| Formula | Space group | Functional | Result |
|---|---|---|---|
| Mg2ScVO6 | R3 | SevenNet-l3i5 (machine-learned potential) | Hill shear modulus 61.48 GPa; Young's modulus E in the Hill approximation 160.0 GPa; stiffness matrix element C11 248.9 GPa; stiffness matrix element C12 120.4 GPa; stiffness matrix element C13 72.56 GPa; stiffness matrix element C33 199.7 GPa |
| GdCu2Ge2 (gadolinium copper germanide) | I4/mmm, no. 139 | PET-OMat-S (machine-learned potential) | Hill shear modulus 51.65 GPa; Young's modulus E in the Hill approximation 131.4 GPa; stiffness matrix element C11 168.6 GPa; stiffness matrix element C12 40.78 GPa; stiffness matrix element C13 72.51 GPa; stiffness matrix element C33 156.8 GPa |
| Ir-Cu-Al compound Ir5CuAl4 | P4/mmm, no. 123 | MACE-MPA-0 (machine-learned potential) | Hill shear modulus 111.6 GPa; Young's modulus E in the Hill approximation 292.4 GPa; stiffness matrix element C11 367.4 GPa; stiffness matrix element C12 204.3 GPa; stiffness matrix element C13 198.5 GPa; stiffness matrix element C33 368.9 GPa |
| Ti-Cu compound TiCu5 | F-43m, no. 216 | EAM (force field) | Hill shear modulus 47.97 GPa; Young's modulus E in the Hill approximation 125.1 GPa; stiffness matrix element C11 155.2 GPa; stiffness matrix element C12 82.17 GPa; stiffness matrix element C44 57.59 GPa; VRH Poisson's ratio 0.304 |
| NaAgBaCoV2O8 | P3m1, no. 156 | PET-OMat-S (machine-learned potential) | Hill shear modulus 16.69 GPa; Young's modulus E in the Hill approximation 46.63 GPa; stiffness matrix element C11 112.5 GPa; stiffness matrix element C12 68.67 GPa; stiffness matrix element C13 50.00 GPa; stiffness matrix element C33 116.3 GPa |
| Al4NP2As | Pmm2, no. 25 | PET-MAD-S 1.6 (machine-learned potential) | Hill shear modulus 58.40 GPa; Young's modulus E in the Hill approximation 145.4 GPa; VRH Poisson's ratio 0.244; HV (empirical estimate) 8.819 GPa; polycrystalline P-wave velocity 7.599 km/s; aggregate shear-wave velocity VS 4.419 km/s |
| Sr6CTeCl6 | P4/mmm, no. 123 | DFT (r2SCAN) | Hill shear modulus 20.17 GPa; Young's modulus E in the Hill approximation 50.38 GPa; stiffness matrix element C11 80.46 GPa; stiffness matrix element C12 8.86 GPa; stiffness matrix element C13 10.39 GPa; stiffness matrix element C33 81.19 GPa |
| Ag2HgSiS2Se2 | Fmm2 | DFT (LDA) | Hill shear modulus 17.50 GPa; Young's modulus E in the Hill approximation 48.45 GPa; VRH Poisson's ratio 0.385; polycrystalline P-wave velocity 3.898 km/s; aggregate shear-wave velocity VS 1.689 km/s; θD^el 201.0 K |